Computed values

## baddeleyite (ZrO2), Cu_i migration, path: the lowest for long-range travel, charge +2
PBEsol results
remark: a rival form or path lies close; the supercell may bias an open shell's anisotropy; not checked against measurements
slope of the migration barrier with tensile biaxial strain in the (001) plane: -104 meV/%
slope of the migration barrier with tensile strain under uniaxial stress along [100]: 44 meV/%

## GaN, Ti_i migration, path: the lowest for long-range travel within one plane, charge +2
PBEsol results
remark: a change of spin could lower the barrier; the supercell may bias an open shell's anisotropy; not checked against measurements
slope of the migration barrier with tensile biaxial strain in the (001) plane: -55 meV/%
slope of the migration barrier with tensile strain under uniaxial stress along [100] (minimum over orientations): -93 meV/%
slope of the migration barrier with tensile strain under uniaxial stress along [100] (maximum over orientations): 50 meV/%

## bixbyite In2O3 (space group Ia-3), Ru migration by the interstitial mechanism, path: the lowest for long-range travel, charge +2
r2SCAN results
remark: a change of spin could lower the barrier; the supercell may bias an open shell's anisotropy; a doubtful electronic state; not checked against measurements
slope of the migration barrier with tensile biaxial strain in the (001) plane (minimum over orientations): -164 meV/%
slope of the migration barrier with tensile biaxial strain in the (001) plane (maximum over orientations): -60 meV/%
slope of the migration barrier with tensile strain under uniaxial stress along [110] (minimum over orientations): -91 meV/%
slope of the migration barrier with tensile strain under uniaxial stress along [110] (maximum over orientations): 27 meV/%

## anatase TiO2 (space group I41/amd), Mn migration by the interstitial mechanism, path: the lowest for long-range travel, charge +3
PBEsol results
remark: the supercell may bias an open shell's anisotropy; not checked against measurements
slope of the migration barrier with tensile biaxial strain in the (001) plane: 49 meV/%
slope of the migration barrier with tensile strain under uniaxial stress along [100] (minimum over orientations): -40 meV/%
slope of the migration barrier with tensile strain under uniaxial stress along [100] (maximum over orientations): 80 meV/%

## 4H-SiC (space group P63mc), Bi migration by the vacancy mechanism, path: the lowest for long-range travel within one plane, on Si's site, paired with a vacancy of Si, charge -2
r2SCAN results
remark: a rival form or path lies close; the supercell may bias an open shell's anisotropy; not checked against measurements
slope of the migration barrier with tensile biaxial strain in the (001) plane: 65 meV/%
slope of the migration barrier with tensile strain under uniaxial stress along [100] (minimum over orientations): -59 meV/%
slope of the migration barrier with tensile strain under uniaxial stress along [100] (maximum over orientations): 192 meV/%

## ZnO, N_i migration, path: the lowest for long-range travel, charge +1
PBEsol results
remark: a rival form or path lies close; the supercell may bias an open shell's anisotropy; not checked against measurements
slope of the migration barrier with tensile biaxial strain in the (001) plane: 46 meV/%
slope of the migration barrier with tensile strain under uniaxial stress along [100] (minimum over orientations): 0 meV/%
slope of the migration barrier with tensile strain under uniaxial stress along [100] (maximum over orientations): 37 meV/%

## baddeleyite-type HfO2, Ag_i migration, path: the lowest for long-range travel within one plane, charge +2
HSE06 results
remark: a rival form or path lies close; the supercell may bias an open shell's anisotropy; not checked against measurements
slope of the migration barrier with tensile biaxial strain in the (001) plane: -172 meV/%
slope of the migration barrier with tensile strain under uniaxial stress along [100]: -17 meV/%